Calculated properties

* α-cristobalite SiO2(101) with a single-silanol density of 4.9 nm⁻², reaction O-SiHMe(OEt)* + H2O → O-SiHMe(OH)* + EtOH (co-reactant's ligand exchange; following O-H* + SiHMe(OEt)2 → O-SiHMe(OEt)* + EtOH; the grafted Si is bonded to one O of the surface), in-plane supercell area of 1.63 nm²: HSE06-D3(BJ)//r²SCAN+rVV10 position of the reacted slab's lowest empty electronic state relative to E_vac after release of any product gas -1.30 eV
* a bilayer of PtSSe (S-Pt-Se from the bottom) with its upper layer shifted 5/6 of the cell's long diagonal from AbC CbA stacking, sites lettered from the bottom, anions in capitals, AbC AcB is at 1/3: r²SCAN+rVV10 (remark: not checked against measurements) ΔE vs. AbC AcB stacking 65.62 meV per unit cell, interlayer spacing d (between the facing atomic planes) 3.446 Å, electrostatic potential of the top vacuum region relative to the bottom one 1312.5 mV
* amorphous indium gallium oxide with an atomic In:Ga ratio of 1:5, O atom (bonded to 1 In and 2 Ga at 1.86 to 2.06 Å), defect-free quenched configuration #3: LAK on r²SCAN geometries (remark: such values missed their lab check; a learned potential made the glass) ¹⁷O quadrupolar coupling constant C_Q 4.33 MHz
* amorphous Si2N2O with 1.7 × 10¹⁴ NH2/cm², 3.4 × 10¹⁴ OH/cm² and 3.4 × 10¹⁴ NH/cm², etch step (*N)(*O)2Si(NH2) + HF(g) → (*O)2SiF(NH2) + *NH (HF breaking the Si-N back bond, with a neighbouring group of the surface as the proton's relay), site: Si, initial bonds: O 1.63 Å, O 1.64 Å, N 1.71 Å, N 1.72 Å, bond broken: 1.72 Å, cell area: 1.18 nm²: r²SCAN+rVV10 (remark: not checked against measurements; one patch of a glass that a learned potential made; one site of one small amorphous model; the surface is metastable, as it has a lower form) energy of adsorption before reaction (negative = favourable) -0.99 eV, energy of reaction from isolated reactants to product at the most favorable site sampled -0.68 eV
* overall reaction 5 MoI4(g) + 8 SiH3CH3(g) → Mo5Si3(s) + 5 SiI4(g) + 8 H2(g) + 8 CH4(g): CCSD(T) with measured sublimation enthalpies and rev-vdW-DF2's formation energy of the solid enthalpy of reaction at 298 K -17.90 eV
* pristine (001) surface of β-Mo2N, ordered monolayer of the thiol C12H26S (R-SH → RS* + ½ H2, R = dodecyl), grafting density 5.54 molecules/nm², 1 per simulation cell: rev-vdW-DF2 (remark: this kind of calculation missed its lab check; r2SCAN+rVV10's magnetism here may be an artefact) SAM thickness (uncoated surface's top atom to molecules' top atom, H atoms excluded) 16.0 Å
* C-type dysprosium oxide, B(i) defect: HSE06 (remark: a lower state may be missing; a charge may not be stable; the host's gap may be too narrow; this method missed its lab check; 4f levels left out) (-1/0) defect level above the top of the valence band 4.87 eV, (-1/0) defect level below the bottom of the conduction band 0.59 eV, (-2/-1) defect level above the top of the valence band 5.05 eV, (-2/-1) defect level below the bottom of the conduction band 0.41 eV, (-3/-2) defect level above the top of the valence band 5.45 eV, (-3/-2) defect level below the bottom of the conduction band 0.01 eV
* zinc-blende gallium phosphide, H(i)–S(P), charge 0, C3v symmetry, local vibrational mode: the highest of 3 found about its light atoms, mainly a stretch of Ga-H: r2SCAN mode frequency (harmonic) 1695 cm⁻¹, harmonic vibrational frequency (64-site supercell, single k-point) 1698 cm⁻¹, harmonic wavenumber with deuterium substituted for the hydrogen atom of the defect 1204 cm⁻¹
* cubic AlIn3As4 in P-43m, no. 215, Pd(Al) defect, ordered phase of the alloy: r²SCAN+rVV10 (remark: this charge state isn't settled) nearest-neighbour distance dNN of Pd (neighbour: As), charge +1 2.41 Å, palladium displacement from the lattice site in the +1 charge state 0.23 Å, nearest-neighbour distance dNN of Pd (neighbour: As), charge 0 2.42 Å, palladium displacement from the lattice site in the 0 charge state 0.25 Å, nearest-neighbour distance dNN of Pd (neighbour: As), charge -1 2.44 Å, palladium displacement from the lattice site in the -1 charge state 0.16 Å
* gas-phase ion-pair formation e⁻ + SnCl(NMe2) → SnCl⁻ + NMe2⁺ (rearranged) + e⁻: B2GP-PLYP-D3(BJ)//ωB97X-D3(BJ) (remark: not checked against measurements) 0 K thermochemical limit for the reaction 7.30 eV
* wurtzite AlN in P63mc, Ca on Al's site next to Hf on Al's site, charge -1, spin 1/2, about C1 symmetry, nucleus: N with 4 Al at 1.87 to 1.90 Å, 3.59 Å from the atom with the most spin: HSE06 principal component of A(¹⁴N) with the smallest absolute value 18.7 MHz, ¹⁴N A-tensor eigenvalue of intermediate magnitude 18.7 MHz, largest-magnitude principal value of the ¹⁴N hyperfine tensor 23.1 MHz, part of the ¹⁴N hyperfine constant a_iso due to core-electron spin polarization -0.97 MHz
* otherwise H-terminated Ge(110), reaction SbCl3(g) → SbCl2* + Cl* (dissociative adsorption) at two bonded surface atoms (bare Ge and bare Ge), A = 1.36 nm² per surface cell: RPBE//r²SCAN+rVV10 (remark: not checked against measurements) ΔE_ads before reaction (negative if bound) 0.29 eV, reaction energy ΔE, separated reactants → product -0.78 eV
* oxidative addition reaction [Ir(acac)] + CH4 → [IrH(acac)(CH3)] in the gas phase, acac: acetylacetonate: r²SCAN-D4//ωB97X-D3(BJ) (remark: the same calculation in ωB97M-V missed its lab check on activation energies) H(TS) − ΣH(isolated starting reactants) at 298 K for step 2 of 2 on the singlet path -86.3 kJ/mol
* a-HfO2 (6.7 OH/nm²), recoil ejection of Hf(OH) from the surface, outward-normal kick to Hf(OH) (5× Hf-O surface bonds, Hf at −3.64 Å relative to the highest atom), 1.19 nm² cell area, 0 K, one trajectory, 21.96 eV recoil, fragment comprising the kicked atoms and ligands that remained bound to them, less any that dissociated: r²SCAN molecular dynamics (remark: may be off, as the trajectory didn't conserve energy well; a learned potential made the glass) drag-back force on the escaping fragment at 11.8 fs 5.65 eV/Å, drag-back force on the escaping fragment at 23.8 fs 6.93 eV/Å, drag-back force on the escaping fragment at 35.8 fs 6.61 eV/Å, drag-back force on the escaping fragment at 50.8 fs 4.28 eV/Å, drag-back force on the escaping fragment at 65.8 fs 1.19 eV/Å, drag-back force on the escaping fragment at 83.31 fs 5.11 eV/Å
* first transition state in the aqueous cleavage of the Si-O bond of SiF-O at a corner of the cube Si8O12, whose other corners bear H (a cluster model of SiO2) by OH⁻, 3 further explicit waters, etchant at 1 mol/L, associative path; at this point: Si-O forms: B3LYP-D4/C-PCM silicon–oxygen separation along the bond to the leaving group 1.616 Å, imag. freq. (abs. value) 86 cm⁻¹, forming Si–O bond distance 2.755 Å, angle of the bond being formed to the leaving-group bond 78 deg
* gaseous YCl2(NMe2), name: dichloro(dimethylamido)yttrium: G0W0@ωB97X-D3(BJ)//ωB97X-D3(BJ) (remark: not checked against measurements) negative of the energy of occupied level 1 relative to vacuum, counted from the highest, degenerate levels grouped 8.8 eV, negative of the energy of occupied level 2 relative to vacuum, counted from the highest, degenerate levels grouped 11.0 eV, negative of the energy of occupied level 3 relative to vacuum, counted from the highest, degenerate levels grouped 11.3 eV, negative of the energy of occupied level 4 relative to vacuum, counted from the highest, degenerate levels grouped 11.5 eV, negative of the energy of occupied level 5 relative to vacuum, counted from the highest, degenerate levels grouped 11.8 eV, negative of the energy of occupied level 6 relative to vacuum, counted from the highest, degenerate levels grouped 11.8 eV
* amorphous In-Ga oxide (In:Ga = 1:2), O atom (bonded to 1 In and 2 Ga; 2.40 Å from the defect) at an O vacancy (charge +2; the missing O was bonded to 1 In and 2 Ga; nearest metals Ga at 2.0 Å, Ga at 2.1 Å, In at 2.2 Å, Ga at 3.3 Å and Ga at 3.5 Å): r2SCAN (remark: not checked against measurements; a learned potential made the glass; without the cell's charged background, about 0.2 eV higher per unit of positive charge; with the core hole its sign may differ) O 1s XPS binding energy shift (initial-state approximation) referenced to the mean of all O sites in the defect-free film 0.22 eV, change in the atom's initial-state O 1s binding energy on introducing the defect 0.49 eV
* amorphous InGaZnO4 surface carrying 6.9 × 10¹⁴ OH/cm², band of the antisymmetric Mo-O stretch of O bonded to Mo (one mode per cell) at the reacting site after the step O-H* + MoO2Cl2 → O-MoO2Cl* + HCl, in-plane cell area of 1.2 nm²: PBEsol (remark: one small patch, and a learned potential made the glass; the product may have lower forms) average length of the stretching bonds 1.714 Å
* orthorhombic titanium monosilicide in Pnma, no. 62, one He atom captured by the Si monovacancy, He with 3 Ti in its coordination shell, energy to create the vacancy included, uptake from He gas, Si removed to a pure Si reservoir: RPBE on rescaled r²SCAN geometries (remark: not checked against measurements) energy of solution ΔE_sol (ZPE not included) 3.77 eV, energy of dissolution (r2SCAN ZPVE included) 3.84 eV
* Ge dangling bond backed by two Si and one Ge near the interface of SiO2 on relaxed Si0.25Ge0.75(001), 0.9 Å into the Si0.25Ge0.75 from interface 1, total charge 0, reaction: Ge• + H2O → Ge-OH + H: HSE06 + transition-state theory with a kT/h prefactor (remark: one path at one site in one model; the released atom ends up bonded, not free; the products have a lower arrangement; not checked against measurements) log10 of the backward rate constant in s⁻¹, including ZPE correction, at 125 °C 8.3, log10 of the backward rate constant in s⁻¹, including ZPE correction, at 400 °C 10.4
* clean monoclinic ZrO2(-111) surface, surface Zr atom (bonded to 6 O, and to Br of the adsorbate; 0.8 Å below the adsorbate-free surface's top heavy atom) beside reacted Br2 (split into Br (on Zr) and Br (on O and Zr)), surface coverage 0.75 nm⁻²: r²SCAN on r²SCAN+rVV10 geometries (remark: other products may be lower) ground-state Bader charge of Zr 2.64 e, Bader atomic charge q(Zr) in the core-hole final state, hole charge counted 2.67 e
* gaseous LaCp2(SiH3), name: bis(cyclopentadienyl)(silyl)lanthanum: ωB97X-D3(BJ) E_ZPE 5.223 eV
* isolated Re adatom on single-layer hexagonal BN, unreacted with the surface: PBEsol (remark: the same calculation in r2SCAN+rVV10 missed its lab check) binding energy relative to the free atom (positive = bound) 0.10 eV
* the aqueous equilibrium [Cu(H2O)4]⁺ + C6H18N4 ⇌ [Cu(C6H18N4)]⁺ + 4 H2O, ligand, in any protonation state: triethylenetetramine: ωB97M-V/SMD//B3LYP-D4 with no outer waters (remark: this method missed its lab check; the method's mean absolute error on like measurements is 9.3 log units) log10 of the association constant at 25 °C 22.8, standard molar Gibbs energy of reaction at 25 °C -129.9 kJ/mol
* α-alumina in R-3c, no. 167, Ga(Al)–C(Al), charge +2, C1 symmetry, local vibrational mode: the highest of 3: HSE06 at r²SCAN's lattice (remark: its lab check passed, but had no case like this) mode frequency (harmonic) 1462 cm⁻¹
* tetragonal titanium aluminide in P4/mmm, no. 123, unsupported Ø 1.01 nm nanowire with [100] axial orientation, made, indices of the four-atom cell, 20 atoms per repeat, Al10Ti10: RPBE on rescaled r²SCAN geometries density of states at the Fermi level 1.04 states/(eV atom)
* beta-Ga2O3 in C2/m, Rh on Ga's site, charge +1, spin 1/2, on the Ga site with 6 O at a mean 2.00 Å, about Cs symmetry, nucleus: O with 2 Ga at 1.88 Å and 1 Rh at 1.93 Å, 1.93 Å from the atom with the most spin: r²SCAN on HSE06 geometries quadrupolar coupling constant χ of oxygen-17 4.33 MHz, net spin within the atom's Voronoi cell 0.165 electrons
* a 2-atom Sb cluster on 4H-SiC(0001), with one H on each top Si atom, unreacted with the surface: PBEsol (remark: the same calculation in r2SCAN+rVV10 missed its lab check) total energy difference, heaped or upright configuration minus flat-lying configuration 0.00 eV
* atomic F on F-precovered Rh(111) (11.9 F/nm²), in-plane cell area 1.01 nm²: rev-vdW-DF2 (remark: this method missed its lab check on clean surfaces) E_ads (negative if bound) -2.38 eV, shift in adsorption energy vs. the clean surface (positive if weaker) 1.39 eV
* bare cubic bixbyite In2O3(111), band of the antisymmetric Mo-O stretch of O bonded to In and Mo (2 modes per cell) at the reacting site after the step MoO2Cl2 → MoO2Cl* + Cl*, in-plane cell area of 1.8 nm²: r²SCAN+rVV10 (remark: not checked against measurements; other bonds also changed, which the equation doesn't show; noisy force constants; the product may have lower forms) infrared intensity per cell for polarization perpendicular to the surface 1.2 km/mol
* cubic aluminum antimonide, Ge(Al) defect, defect charge -1, off-center Ge resembling an interstitial next to a vacancy, scattering by free carriers excluded, 1e20 defects per cm³: PBEsol (partly with r²SCAN force constants) + T-matrix and Boltzmann transport (remark: the same calculation in r2SCAN missed its lab check on dopants that give free carriers; the defect's scattering is probably a little low; from a small supercell, whose images affect the defect strongly) relative reduction in κph (300 K) 63 %, additional thermal resistivity at 300 K 41 m K/kW
* HBr adsorbed on fluorinated bixbyite Y2O3(111), with 9.3 F per nm², coverage 0.52 per nm², intact: r²SCAN+rVV10 (remark: partly dissociated, with a bond stretched by over 18%; one of several forms of this termination; at best metastable, as a reacted form is lower in r2SCAN+rVV10; a bond of the surface opens) net QTAIM charge of the adsorbate -0.06 e, adsorption-induced vacuum level shift 0.31 eV